Simulation summary

cubic Zr6Rh16Si7 (Fm-3m, cubic) by r2SCAN => plasma frequency 2.31 eV, root-mean-square Fermi velocity 2.41 ×10⁵ m/s, ρ·λ 24.6 ×10⁻¹⁶ Ω m²
trigonal BiAlS2 (P3m1, trigonal) by r2SCAN+rVV10 => volume-normalised absorption cross-section of a small spherical particle in water over 400–700 nm 18 μm²/μm³, volume-normalised absorption cross-section of a small spherical particle in water over 700–1350 nm 14 μm²/μm³
orthorhombic MgAg6Zn5 (Immm, orthorhombic) by r2SCAN => reflectivity at 450 nm 59 %, reflectivity at 550 nm 57 %, reflectivity at 633 nm 83 %, reflectivity at 650 nm 87 %
K3CeCr2O8 (Cm) by r2SCAN+U => DOS effective mass md* of the conduction band 3.8 mₑ, effective conduction band density of states (300 K) 1.8e+20 cm^-3, energy separation to the next conduction band of the same spin 0.36 eV, energy of the opposite-spin conduction band minimum above the CBM 0.60 eV, hole mass 7.6 mₑ, density-of-states mass md* for holes 11 mₑ
monoclinic Cs2Rb2RhO4 (C2/m, monoclinic) by r2SCAN => linear pressure coefficient of Eg -28.5 meV/GPa, computed V(dE_g/dV) 0.82 eV, computed direct band gap deformation potential ∂Eg,dir/∂ln V 0.82 eV, logarithmic volume derivative of the magnetic moment 0.08, bulk modulus B 28.7 GPa
CaIr2P2 (P3221) by r2SCAN => dNN(Ir–P) 2.24 Å, dNN(Ca–P) 3.00 Å
tetragonal Sr2BiCu3O6 (P4/mmm, tetragonal) by HSE06 => computed energy band gap 2.30 eV
orthorhombic Sr3Ag6Sb5 (Pmmn, orthorhombic) by r2SCAN+rVV10 => Sr 4d PDOS at EF (states/eV/Sr atom) 0.19, Ag 4d PDOS at EF (states/eV/Ag atom) 0.077, Sb 5s PDOS at EF (states/eV/Sb atom) 0.022, Sb 5p PDOS at EF (states/eV/Sb atom) 0.55
orthorhombic ordered LaGe0.75Si0.25 (Pmm2, orthorhombic) by r2SCAN (remark: metallic, and in good metals electrons carry most of the heat) => K/G 1.60, longitudinal elastic wave velocity (vl) 4.47 km s⁻¹, vt 2.61 km s⁻¹, average elastic wave velocity vm 2.90 km s⁻¹, Debye temperature 288 K, minimum lattice contribution to the thermal conductivity 0.60 W m⁻¹ K⁻¹
TaMoGa (I4mm) by r2SCAN => real part of the dielectric constant at a wavelength of 633 nm 11, ε2 at 633 nm 26
monoclinic Li3Y2TiS6 (C2/m, monoclinic) by r2SCAN => dNN(Ti–S) 2.50 Å, dNN(Li–S) 2.62 Å, dNN(Y–S) 2.71 Å
tetragonal YNpGe2O8 (I-4m2, tetragonal) by HSE06 => computed energy band gap 2.41 eV